Crystal; Symmetry; Functional; Remark; Result
Zr2NiRuBi2; I-42d; r²SCAN + spin-orbit coupling; The undoped crystal's own electrons and holes change the coefficient by 10 μV/K or more up to 10¹⁸ per cm³ at 600 K and up to 10¹⁹ at 900 K, and the second set's often at heavier doping and lower temperature too. Those values, of which some even have their sign reversed, hang on the gap, and on giving electrons and holes the same relaxation time. HSE06 gives these bands a gap of 0.67 eV; "undoped conductivity over relaxation time (a, 300 K) 6.3e-05 ×10¹⁸ per Ω m s; undoped conductivity over relaxation time (a, 600 K) 0.035 ×10¹⁸ per Ω m s; undoped conductivity over relaxation time (a, 900 K) 0.41 ×10¹⁸ per Ω m s; undoped conductivity over relaxation time (c, 300 K) 5.3e-05 ×10¹⁸ per Ω m s; undoped conductivity over relaxation time (c, 600 K) 0.024 ×10¹⁸ per Ω m s; undoped conductivity over relaxation time (c, 900 K) 0.25 ×10¹⁸ per Ω m s"
AlYSi; No. 63; r²SCAN + spin-orbit coupling; The undoped crystal's own electrons and holes change the coefficient by 10 μV/K or more up to 10²¹ per cm³ at 300 K, up to 10²¹ at 600 K and up to 10²¹ at 900 K, and the second set's often at heavier doping and lower temperature too. Those values hang on the overlap, and on giving electrons and holes the same relaxation time. r2SCAN can close a real gap; "undoped conductivity over relaxation time (c, 300 K) 400 ×10¹⁸ per Ω m s; undoped conductivity over relaxation time (c, 600 K) 400 ×10¹⁸ per Ω m s; undoped conductivity over relaxation time (c, 900 K) 400 ×10¹⁸ per Ω m s"
Ti₃PdSr₄O₁₂; No. 2; r²SCAN + spin-orbit coupling; The undoped crystal's own electrons and holes change the coefficient by 10 μV/K or more up to 10¹⁹ per cm³ at 900 K, and the second set's often at heavier doping and lower temperature too. Those values hang on the gap, and on giving electrons and holes the same relaxation time. r2SCAN usually makes a gap too narrow. HSE06 gives these bands a gap of 2.25 eV; "undoped conductivity over relaxation time (best conducting, 600 K) 0.00048 ×10¹⁸ per Ω m s; undoped conductivity over relaxation time (best conducting, 900 K) 0.030 ×10¹⁸ per Ω m s; undoped conductivity over relaxation time (second, 600 K) 0.00048 ×10¹⁸ per Ω m s; undoped conductivity over relaxation time (second, 900 K) 0.030 ×10¹⁸ per Ω m s; undoped conductivity over relaxation time (third, 600 K) 2e-05 ×10¹⁸ per Ω m s; undoped conductivity over relaxation time (third, 900 K) 0.0039 ×10¹⁸ per Ω m s"
SnBe₂GeP₄; No. 82; r²SCAN + spin-orbit coupling; -; "undoped conductivity over relaxation time (600 K) 9.1e-05 ×10¹⁸ per Ω m s; undoped conductivity over relaxation time (900 K) 0.0075 ×10¹⁸ per Ω m s"
ZrGeTe; No. 129; r²SCAN + spin-orbit coupling; The undoped crystal's own electrons and holes change the coefficient by 10 μV/K or more up to 10²¹ per cm³ at 300 K, up to 10²¹ at 600 K and up to 10²¹ at 900 K, and the second set's often at heavier doping and lower temperature too. Those values, of which some even have their sign reversed, hang on the overlap, and on giving electrons and holes the same relaxation time. r2SCAN can close a real gap. HSE06 gives these bands no gap; "undoped conductivity over relaxation time (300 K) 230 ×10¹⁸ per Ω m s; undoped conductivity over relaxation time (600 K) 220 ×10¹⁸ per Ω m s; undoped conductivity over relaxation time (900 K) 220 ×10¹⁸ per Ω m s"
ZnHgS₂; No. 8; r²SCAN + spin-orbit coupling; The undoped crystal's own electrons and holes change the coefficient by 10 μV/K or more up to 10¹⁸ per cm³ at 900 K, and the second set's often at heavier doping and lower temperature too. Those values hang on the gap, and on giving electrons and holes the same relaxation time. r2SCAN usually makes a gap too narrow. HSE06 gives these bands a gap of 1.52 eV; "undoped conductivity over relaxation time (best conducting, 600 K) 0.00078 ×10¹⁸ per Ω m s; undoped conductivity over relaxation time (best conducting, 900 K) 0.026 ×10¹⁸ per Ω m s; undoped conductivity over relaxation time (second, 600 K) 0.00068 ×10¹⁸ per Ω m s; undoped conductivity over relaxation time (second, 900 K) 0.024 ×10¹⁸ per Ω m s; undoped conductivity over relaxation time (third, 600 K) 0.00062 ×10¹⁸ per Ω m s; undoped conductivity over relaxation time (third, 900 K) 0.022 ×10¹⁸ per Ω m s"
La3SbN2; Pmmn; HSE06 + spin-orbit coupling; -; "undoped conductivity over relaxation time (a, 300 K) 0.022 ×10¹⁸ per Ω m s; undoped conductivity over relaxation time (a, 600 K) 0.65 ×10¹⁸ per Ω m s; undoped conductivity over relaxation time (a, 900 K) 2.6 ×10¹⁸ per Ω m s; undoped conductivity over relaxation time (b, 300 K) 0.0027 ×10¹⁸ per Ω m s; undoped conductivity over relaxation time (b, 600 K) 0.058 ×10¹⁸ per Ω m s; undoped conductivity over relaxation time (b, 900 K) 0.18 ×10¹⁸ per Ω m s"
InCd₂AgSe₄; No. 121; r²SCAN + spin-orbit coupling; The undoped crystal's own electrons and holes change the coefficient by 10 μV/K or more up to 10¹⁹ per cm³ at 900 K, and the second set's often at heavier doping and lower temperature too. Those values hang on the gap, and on giving electrons and holes the same relaxation time. r2SCAN usually makes a gap too narrow. HSE06 gives these bands a gap of 1.13 eV; "undoped conductivity over relaxation time (a, 600 K) 0.0074 ×10¹⁸ per Ω m s; undoped conductivity over relaxation time (a, 900 K) 0.11 ×10¹⁸ per Ω m s; undoped conductivity over relaxation time (c, 600 K) 0.0079 ×10¹⁸ per Ω m s; undoped conductivity over relaxation time (c, 900 K) 0.12 ×10¹⁸ per Ω m s"